Calculated properties

According to r2SCAN+rVV10, CrAgCs2S4 in Fddd, no. 70 has a S 3p PDOS per atom integrated over occupied states of 4.7 and an occupied S 3p band centre relative to E_F of -2.74 eV.
According to r2SCAN+rVV10, AuLaSrTe3 in Cmcm, no. 63 has a La 5d PDOS per atom integrated over occupied states of 2.0, a La 4f PDOS per atom integrated over occupied states of 0.2, a DOS-weighted average of E − E_VBM over occupied La 4f states of -1.32 eV, an Au 5d PDOS per atom integrated over occupied states of 9.8, a DOS-weighted average of E − E_VBM over occupied Au 5d states of -4.02 eV and a Te 5s PDOS per atom integrated over occupied states of 1.8.
At the r2SCAN+U+rVV10 level, V3K6Cl14 in P3, no. 143 shows a K 3p PDOS per atom integrated over occupied states of 6.0, a DOS-weighted average of E − E_VBM over occupied K 3p states of -13.53 eV, a V 3d PDOS per atom integrated over occupied states of 3.5, a DOS-weighted average of E − E_VBM over occupied V 3d states of -3.00 eV, a Cl 3p PDOS per atom integrated over occupied states of 5.6 and a DOS-weighted average of E − E_VBM over occupied Cl 3p states of -3.93 eV.
At the r2SCAN+rVV10 level, C6H15Cl3N3Sc in P21/m, no. 11 shows a N 2p PDOS per atom integrated over occupied states of 3.3, a DOS-weighted average of E − E_VBM over occupied N 2p states of -3.76 eV, a H 1s PDOS per atom integrated over occupied states of 0.7, a DOS-weighted average of E − E_VBM over occupied H 1s states of -4.70 eV, a Sc 3d PDOS per atom integrated over occupied states of 1.3 and a DOS-weighted average of E − E_VBM over occupied Sc 3d states of -1.33 eV.
At the r2SCAN+rVV10 level, Na4Sb3AsSe8 in R-3m, no. 166 shows a Se 4p PDOS per atom integrated over occupied states of 4.7 and a DOS-weighted average of E − E_VBM over occupied Se 4p states of -2.46 eV.
At the r2SCAN level, InIr5Sc2Si2 in P4/mbm, no. 127 shows an In 5p PDOS per atom integrated over occupied states of 2.3, an occupied In 5p band centre relative to E_F of -3.93 eV, a Si 3p PDOS per atom integrated over occupied states of 2.8 and an occupied Si 3p band centre relative to E_F of -5.35 eV.
At the r2SCAN+rVV10 level, GdTe3 in Cmcm, no. 63 shows a Gd 5d PDOS per atom integrated over occupied states of 2.0, a Gd 4f PDOS per atom integrated over occupied states of 7.1, an occupied Gd 4f band centre relative to E_F of -5.43 eV, a Te 5s PDOS per atom integrated over occupied states of 1.8, an occupied Te 5s band centre relative to E_F of -11.12 eV and a Te 5p PDOS per atom integrated over occupied states of 4.2.
At the r2SCAN level, Sc5Ge2Bi in I4/mcm, no. 140 shows a Bi 6s PDOS per atom integrated over occupied states of 1.6, an occupied Bi 6s band centre relative to E_F of -11.73 eV, a Bi 6p PDOS per atom integrated over occupied states of 4.0 and an occupied Bi 6p band centre relative to E_F of -3.32 eV.
At the r2SCAN level, CdPt5Ge in P4/mmm, no. 123 shows a Pt 5d PDOS per atom integrated over occupied states of 9.1, an occupied Pt 5d band centre relative to E_F of -2.90 eV, a Cd 4d PDOS per atom integrated over occupied states of 10, an occupied Cd 4d band centre relative to E_F of -8.60 eV, a Ge 4s PDOS per atom integrated over occupied states of 1.4 and an occupied Ge 4s band centre relative to E_F of -9.80 eV.
At the r2SCAN level, Ir8Sr3B6 in Fmmm, no. 69 shows an Ir 5d PDOS per atom integrated over occupied states of 8.0, an occupied Ir 5d band centre relative to E_F of -3.37 eV, a B 2p PDOS per atom integrated over occupied states of 2.6 and an occupied B 2p band centre relative to E_F of -4.50 eV.
According to r2SCAN, Y2Co3Ni in R-3m has an Y 4d PDOS per atom integrated over occupied states of 2.4, an occupied Y 4d band centre relative to E_F of -2.40 eV, a Co 3d PDOS per atom integrated over occupied states of 7.8, an occupied Co 3d band centre relative to E_F of -2.28 eV, a Ni 3d PDOS per atom integrated over occupied states of 8.9 and an occupied Ni 3d band centre relative to E_F of -1.84 eV.
According to r2SCAN, Ga12MgSc3 in P4/mmm, no. 123 has a Sc 3d PDOS per atom integrated over occupied states of 2.1, an occupied Sc 3d band centre relative to E_F of -2.32 eV, a Ga 4s PDOS per atom integrated over occupied states of 1.1, an occupied Ga 4s band centre relative to E_F of -6.28 eV, a Ga 4p PDOS per atom integrated over occupied states of 2.1 and an occupied Ga 4p band centre relative to E_F of -3.93 eV.
At the r2SCAN+U level, VMnMg6O8 in P4/mmm, no. 123 shows a Mn 3d PDOS per atom integrated over occupied states of 5.2, a DOS-weighted average of E − E_VBM over occupied Mn 3d states of -3.50 eV, a V 3d PDOS per atom integrated over occupied states of 3.6, a DOS-weighted average of E − E_VBM over occupied V 3d states of -1.32 eV, an O 2p PDOS per atom integrated over occupied states of 5.4 and a DOS-weighted average of E − E_VBM over occupied O 2p states of -5.10 eV.
According to r2SCAN, Au2YSrGe2 in P-3m1, no. 164 has a Ge 4p PDOS per atom integrated over occupied states of 3.5 and an occupied Ge 4p band centre relative to E_F of -2.27 eV.
At the r2SCAN level, BaSrBi2O6 in P21 shows a Ba 5p PDOS per atom integrated over occupied states of 5.9, a DOS-weighted average of E − E_VBM over occupied Ba 5p states of -11.66 eV, a Bi 6s PDOS per atom integrated over occupied states of 1.4, a DOS-weighted average of E − E_VBM over occupied Bi 6s states of -8.89 eV, a Bi 6p PDOS per atom integrated over occupied states of 1.2 and a DOS-weighted average of E − E_VBM over occupied Bi 6p states of -4.47 eV.
According to r2SCAN, LaTiSe3 in Pnma has a La 5d PDOS per atom integrated over occupied states of 1.8, a La 4f PDOS per atom integrated over occupied states of 0.2, a DOS-weighted average of E − E_VBM over occupied La 4f states of -2.26 eV, a Ti 3d PDOS per atom integrated over occupied states of 2.7, a DOS-weighted average of E − E_VBM over occupied Ti 3d states of -2.25 eV and a Se 4p PDOS per atom integrated over occupied states of 4.6.